Simulation summary

Task: estimate the TM result for Pd7Si [Fm-3m] (remark: doubtful: it includes the strain energy of another functional's geometry).
Answer: formation energy from the elements -0.24 eV per atom

Task: estimate the AM05 result for MoSi4Ti2V4W [Cm] (remark: doubtful: it includes the strain energy of another functional's geometry).
Answer: formation energy from the elements -0.32 eV per atom

Q: What does HSE give for Ge2SeTe [Cm]?
A: The formation energy from the elements is -0.11 eV per atom.

Q: What does r²SCAN give for Bi2CdO4 [C2/m]?
A: The formation energy from the elements is -1.16 eV per atom.

Q: What does r2SCAN+D3(BJ) give for Al2Ga2SSe5 [P-3m1]?
A: The formation energy from the elements is -0.75 eV per atom.

Q: What does SevenNet-0 (machine-learned potential) give for Mo2VN [P63/mmc]?
A: The formation energy from the elements is -0.19 eV per atom.

Q: What does DFT-LDA give for S6SnTaTi [R3] (remark: doubtful: it includes the strain energy of another functional's geometry)?
A: The formation energy from the elements is -0.99 eV per atom.

Q: What does r²SCAN give for Ni2PtSi4 [R-3m]?
A: The formation energy from the elements is -0.49 eV per atom.

Task: estimate the rVV10 result for Se3TeTi2 [R3m].
Answer: formation energy from the elements -0.86 eV per atom

Q: What does HSE give for Al2B3Ga2P7 [R3m] (remark: doubtful: it includes the strain energy of another functional's geometry)?
A: The formation energy from the elements is -0.29 eV per atom.

Q: What does HSE give for Ge4Pt2Ta3Zr [P1] (ordered P1 structure with 50% unlike-atom pairs) (remark: doubtful: it includes the strain energy of another functional's geometry)?
A: The formation energy from the elements is -0.52 eV per atom.

Task: estimate the r²SCAN result for MgZnLa2Ge2 [Immm].
Answer: formation energy from the elements -0.67 eV per atom

Q: What does SevenNet-0 (machine-learned potential) give for Ga5In2N5Sb2 [R3m]?
A: The formation energy from the elements is -0.08 eV per atom.

Task: estimate the r²SCAN result for Ge3Pu [Pm-3m] (remark: not the ground state).
Answer: formation energy from the elements -0.40 eV per atom

Task: estimate the r²SCAN result for KNN (KNaNb2O6) [Cm].
Answer: formation energy from the elements -2.78 eV per atom

Q: What does vdW-DF3-opt2 give for IrMo [Pmma] (remark: doubtful: it includes the strain energy of another functional's geometry)?
A: The formation energy from the elements is -0.32 eV per atom.

Q: What does GGA-PBEsol give for SnY2 [P4/nmm]?
A: The formation energy from the elements is -0.67 eV per atom.

Q: What does GGA-PBEsol give for BaPtS6Te [P312]?
A: The formation energy from the elements is -0.47 eV per atom.

Q: What does rev-vdW-DF2 give for CoFe3Ni4 [I4/mmm] (remark: doubtful: it includes the strain energy of another functional's geometry)?
A: The formation energy from the elements is -0.05 eV per atom.

Q: What does RPA@r2SCAN give for Au2Mo [Immm]?
A: The formation energy from the elements is 0.32 eV per atom.

Task: estimate the SG4 result for AsBiS3Se2Sn2 [Cm].
Answer: formation energy from the elements -0.28 eV per atom

Q: What does GGA-PBEsol give for Zn4HgO5 [C2/m]?
A: The formation energy from the elements is -1.10 eV per atom.

Task: estimate the HSE result for SnTiVN4 [Cmc21].
Answer: formation energy from the elements -0.52 eV per atom

Q: What does PET-OMat-S (machine-learned potential) give for Hg3Se5Sn2 [I4/mmm]?
A: The formation energy from the elements is -0.21 eV per atom.